Calculated properties

crystal & space group & functional & remark & net spin moment [μB per atom] \\
\hline
rhombohedral Ti7Zn8YF48 & R-3, rhombohedral & r2SCAN0 & the magnetic order is undecided & 0.02 \\
orthorhombic ZrCuNaSe3 & Pnma, orthorhombic & r²SCAN & - & 0.00 \\
orthorhombic tin monosulfide & Pnma, orthorhombic & vdW-DF-cx & - & 0.00 \\
orthorhombic RuZnO4 & Cmmm, orthorhombic & r²SCAN & - & 0.00 \\